DFT results

When As6 Mo1 Sn3 (P21, #4) (spin polarisation off) is calculated with r2SCAN+rVV10, the calculated electronic band gap is 0.0 eV.